First-principles data

compound  symmetry  system  theory  remark  result
amorphous Ga-Zn-O with Ga:Zn = 5:1  -  Zn atom (bonded to 5 O at 1.95 to 2.11 Å), pristine, quenched model 8  r²SCAN  such values missed their lab check; a learned potential made the glass; the sign means little, as η is near 1  ⁶⁷Zn quadrupole coupling C_Q (eQV_zz/h) -12.5 MHz; electric field gradient asymmetry parameter 0.99
isolated Bi adatom at the A-type step (square microfacet) of Au(111)  -  -  transition-state theory on RPBE with r2SCAN+rVV10's prefactor  the same calculation in r2SCAN+rVV10 missed its lab check on barriers; the prefactor is assumed, and may be tenfold off; only a scale, as the barrier is under 3 kT  per-path rate constant for interlayer exchange down the step at 25 °C 2.2e+11 s⁻¹; per-path rate constant for interlayer exchange down the step at 100 °C 3.3e+11 s⁻¹; per-path rate constant for interlayer exchange down the step at 250 °C 5.3e+11 s⁻¹; per-path rate constant for interlayer exchange down the step at 400 °C 6.8e+11 s⁻¹
gaseous CHF=CF  -  name: 1,2-difluorovinyl radical  G0W0@ωB97X-D3(BJ)//ωB97X-D3(BJ)  not checked against measurements  binding energy of occupied level 7 counted down from the HOMO, degenerate levels counted once 18.0 eV; binding energy of occupied level 8 counted down from the HOMO, degenerate levels counted once 18.4 eV; binding energy of occupied level 9 counted down from the HOMO, degenerate levels counted once 19.0 eV; binding energy of occupied level 10 counted down from the HOMO, degenerate levels counted once 19.3 eV; binding energy of occupied level 11 counted down from the HOMO, degenerate levels counted once 21.4 eV; binding energy of occupied level 12 counted down from the HOMO, degenerate levels counted once 25.2 eV
α-cristobalite SiO<sub>2</sub>(101) surface with 4.9 OCH<sub>3</sub> groups per nm²  -  O atom (in CO; bonded to C) of reacted CO (turned into C2H3O (with CH3 from the slab, on O)), surface coverage 0.61 nm⁻²  HSE06 ΔSCF on r2SCAN+rVV10 geometries  its lab check passed, but had no case like this; other products may be lower  O 1s binding energy (referenced to the vacuum level of the adsorbate-free surface, calibrated to one measured line) 536.58 eV; XPS chemical shift of O 1s from the substrate component -0.22 eV
Ni<sub>3</sub>Si  Pm-3m  vacancy-assisted In migration, begun from In on an Ni site and an Ni vacancy, lowest pair configuration with In relocated to an Si site  r²SCAN  not checked against measurements; the host rearranges differently round the pair and the lone vacancy  E<sub>b</sub>(solute–vacancy), with E<sub>b</sub> > 0 for attraction 0.64 eV
baddeleyite-type HfO<sub>2</sub>  -  Sn<sub>Hf</sub>-Ta<sub>Hf</sub>, charge 0, spin 1/2, about C1 symmetry, nucleus: O with 2 Hf at 2.02 to 2.10 Å and 1 Sn at 2.08 Å, 2.08 Å from the atom with the most spin  r2SCAN on HSE06 geometries  this charge is never the stable one; in a test radical the isotropic part was over 25% off the all-electron value  ¹⁷O isotropic hyperfine coupling constant -64.0 MHz; anisotropic ¹⁷O hyperfine coupling constant b (A∥ = a + 2b) -8.80 MHz
Si dangling bond with three Si back-bonds in the near-interface region of Si(001) covered by HfSiO<sub>4</sub>  -  0.5 Å into the Si from interface 2, the lower (001) face of Si against HfSiO4, total charge 0, reaction: Si• + HF → Si-F + H  HSE06  one path at one site in one model; the released atom ends up bonded, not free; not checked against measurements  initial-state energy, E<sub>IS</sub>, with the lone neutral dangling bond and HF in the gas phase as the energy zero -0.22 eV; E<sub>TS</sub> relative to neutral DB + HF(g) 1.22 eV; FS energy referenced to the separated reactants, neutral dangling bond and gas-phase HF -0.42 eV
initially bare (110)-oriented rutile GeO<sub>2</sub> after a surface uptake of 8.4 × 10¹⁴ HF/cm²  -  periodic surface cell, 1.07 nm² in area  r2SCAN+rVV10  from a provisional projection; sensitive to the slab's thickness  mean ICOHP per F-Ge bond, added F with 1 Ge neighbors -6.38 eV; ICOBI-derived mean bond order of F–Ge bonds formed by added F having 1 Ge in the first coordination shell 0.52
hydroxylated monoclinic ZrO<sub>2</sub> (001) slab, 7.5 bridging OH per nm², 7.5 OH per nm² replaced by F  -  removal of one surface atom as ZrF4(g), periodic surface cell, 1.07 nm² in area  rev-vdW-DF2//r2SCAN+rVV10  not checked against measurements; an upper bound  ΔE<sub>rem</sub> (minimum over sites found, any ligands supplied by the surface) 5.38 eV
rutile TiO<sub>2</sub>  P4<sub>2</sub>/mnm  point defect Tc<sub>Ti</sub>, charge +2, spin 1/2, about C2 symmetry, nucleus: Tc with 6 O at 1.74 to 2.12 Å, part of the defect and with the most spin  r2SCAN on HSE06 geometries  not checked against measurements  e²qQ/h of ⁹⁹Tc -57.9 MHz
transition state of the gas-phase reaction Hf(N(CH3)2)3Cp + SiH(NH2)3 → HfH(N(CH3)2)3 + Si(NH2)3(cyclo[CHCHCHCHCH])  -  singlet path; second reactant: a molecular model of a hydride on nitride; surface modeled: silicon nitride  ωB97X-D3(BJ)  another of the model's groups binds in the highest saddle, which may lie too low  Hf-C distance (breaking bond) 2.75 Å; Hf-C Mayer bond order (breaking bond) 0.38; Si-H distance (breaking bond) 1.63 Å; Si-H Mayer bond order (breaking bond) 0.58; d(Hf–H) of the forming bond 2.11 Å; Mayer bond order of the forming Hf-H bond 0.38
polar orthorhombic (Pca21) Hf0.75Zr0.25O2 with Ge on 3.12% of the cation sites  -  stress-free, one quasi-random Hf23Zr8GeO64 cell, uniform polarization reversal through the tetragonal structure  r2SCAN+rVV10  not checked against measurements  activation barrier for ferroelectric switching 44.6 meV per formula unit; end-point energy difference of the switching path (final minus initial) at fixed dopant arrangement -1.3 meV per formula unit; spontaneous polarisation along c, taken as half the switched charge 49.5 μC/cm²
zinc-blende AlAs  F-43m  Te on As's site next to interstitial H, charge 0, C3v symmetry, local vibrational mode: the 2nd highest of 2, a bend or wag of H across its bond to Al, 2-fold degenerate  r²SCAN  -  harmonic vibrational wavenumber 739 cm⁻¹; harmonic wavenumber for a supercell of 64 lattice sites with single-k-point sampling 760 cm⁻¹; harmonic vibrational frequency of the deuterated defect (H → D) 534 cm⁻¹
HfOF<sub>2</sub> in the amorphous phase  -  ligand transfer F* + Al(CH3)3 → CH3* + AlF(CH3)2, which hands CH3 to a top Hf atom (originally bonded to 6 F), periodic surface cell, 1.39 nm² in area  transition-state theory on RPBE//r2SCAN+rVV10  r2SCAN+rVV10 missed its lab check on barriers; a higher saddle may lie on the way; one site of one small amorphous model; the barrier may be largely the molecule's release from another site  log10 of the gas-surface reaction rate per open site in s⁻¹ at 1 Torr and 250 °C, gas phase as the initial state -5.6; log10 of the gas-surface reaction rate per open site in s⁻¹ at 1 Torr and 350 °C, gas phase as the initial state -4.9
amorphous In-Ga-Zn oxide (In:Ga:Zn = 5:1:6)  -  O atom (bonded to 1 In, 1 Ga and 2 Zn; 2.47 Å from the defect) at an O vacancy with one H 2.7 Å away (charge -1; as H on metal; the missing O was bonded to 2 In and 2 Zn; the metals nearest to the vacant site are In at 1.7 Å, Zn at 1.9 Å, In at 2.0 Å, Zn at 2.7 Å and Ga at 3.6 Å)  r²SCAN  not checked against measurements; a learned potential made the glass; it may ionize in a larger cell; metals trap two of the electrons, and in HSE06 such forms are almost never as stable as charge +1; without the cell's charged background, about 0.2 eV higher per unit of positive charge; with the core hole its sign may differ  initial-state O 1s core-level binding energy shift relative to the O average in the defect-free film 0.02 eV; initial-state O 1s core-level binding energy shift relative to the same atom in the defect-free structure -0.12 eV
S at the Σ7 (0001) twist boundary in hexagonal close-packed Ru  -  Ru substitutional site, 1.1 Å off the boundary plane, 1 solute/1.33 nm²  r²SCAN  this method missed its lab check  impurity segregation energy with respect to the substitutional position in bulk Ru (negative = attractive) -0.35 eV